{"formula": "bare InP(110)", "case": "N atom (in H3N2; bonded to H and N, and to In of the surface) of the adsorbed product of the step N2H4 → NHNH2* + H* (N2H4 dissociates at a bond to H), coverage 0.68 per nm²", "xc": "r²SCAN+rVV10", "remark": "the product may have lower forms", "d_N-H [Å]": 1.02, "bonded N–N distance [Å]": 1.46, "adsorbate–substrate bond distance d(N–In) [Å]": 2.15, "perpendicular height above the outermost heavy atom of the adsorbate-free substrate [Å]": 1.2}
{"formula": "Si3N4(0001) (β phase, NH2: 6.0 nm⁻², NH: 6.0 nm⁻²)", "case": "N atom (in a molecule with no bond to the surface; bonded to 2 H and C; accepting an H bond from N, donating 2 H bonds to N) of intact adsorbed (3-aminopropyl)triethoxysilane, surface coverage 0.67 nm⁻²", "xc": "r²SCAN+rVV10", "d_N-H [Å]": 1.02, "d_N-C [Å]": 1.46, "H···A distance as acceptor A in N–H···A [Å]": 2.08, "shortest donated H···N hydrogen-bond length [Å]": 2.03, "perpendicular height above the outermost heavy atom of the adsorbate-free substrate [Å]": 1.3}
{"formula": "Si(100)-(2×1), with one OH and one H on each dimer, and every OH on the same side of the row", "case": "N atom (in C6H19AlN3; bonded to H, 2 C and Al) of reacted Al(NMe2)3 (turned into C6H19AlN3 (with H from the slab, on O)), coverage 0.85 per nm²", "xc": "r²SCAN+rVV10", "remark": "the surface is metastable, as it has a lower form; other products may be lower", "d_N-H [Å]": 1.02, "d_N-C [Å]": 1.48, "d_N-Al [Å]": 2.01, "perpendicular height above the outermost heavy atom of the adsorbate-free substrate [Å]": 2.3}
{"formula": "θ-TaN(0001), with a full layer of NH in the places of the next N", "case": "N atom (in Cl3H2NTa; bonded to 2 H and Ta; accepting an H bond from N) of the adsorbed product of the step N-TaCl4* + NH2 → N-TaCl3(NH2)* + Cl (earlier: TaCl5 binds at N-H and loses Cl as HCl), coverage 1.12 per nm²", "xc": "r²SCAN+rVV10", "remark": "an idealized termination; the product may have lower forms", "d_N-H [Å]": 1.01, "d_N-Ta [Å]": 2.01, "H···A distance as acceptor A in N–H···A [Å]": 1.99, "perpendicular height above the outermost heavy atom of the adsorbate-free substrate [Å]": 2.7}
{"formula": "bare (110)-oriented molybdenum surface", "case": "N atom (in C8H21N2Si; bonded to H, C and Si, and to Mo of the surface; one of 2 alike) of reacted SiH2(NHtBu)2 (split into C8H21N2Si (on Mo) and H (on Mo)), surface coverage 0.65 nm⁻²", "xc": "r²SCAN+rVV10", "remark": "other products may be lower", "d_N-H [Å]": 1.02, "d_N-C [Å]": 1.50, "d_N-Si [Å]": 1.80, "adsorbate–substrate bond distance d(N–Mo) [Å]": 2.53, "perpendicular height above the outermost heavy atom of the adsorbate-free substrate [Å]": 2.6}
{"formula": "hydroxylated α-Al2O3(0001) (15.3 bridging OH/nm²)", "case": "N atom (in a molecule with no bond to the surface; bonded to H, C and Si; accepting an H bond from O) of intact adsorbed SiH2(NHtBu)2, surface coverage 0.73 nm⁻²", "xc": "r²SCAN+rVV10", "d_N-H [Å]": 1.02, "d_N-C [Å]": 1.49, "d_N-Si [Å]": 1.74, "H···A distance as acceptor A in O–H···A [Å]": 2.16, "perpendicular height above the outermost heavy atom of the adsorbate-free substrate [Å]": 3.0}